Computed values

We ran r²SCAN+rVV10 on Au4 cluster adsorbed on clean InP(110) (most stable isomer not lying flat on the surface) and found that its shortest intracluster Au–Au distance is 2.58 Å, its shortest bond length to surface P is 2.26 Å, its cluster net charge from Bader analysis is -0.67 e, its net Hirshfeld spin moment of the cluster is 0.0 Bohr magnetons and its adhesion energy relative to the free cluster frozen in its supported geometry (positive = bound) is 5.46 eV. We ran r²SCAN+rVV10 on the Au_n cluster (n = 4) adsorbed on a 1T-phase SnS2 monolayer (most stable isomer not lying flat on the surface) and found that its shortest intracluster Au–Au distance is 2.52 Å, its shortest bond length to surface S is 2.25 Å, its cluster net charge from Bader analysis is -0.05 e, its net Hirshfeld spin moment of the cluster is 0.0 Bohr magnetons and its adhesion energy relative to the free cluster frozen in its supported geometry (positive = bound) is 2.83 eV.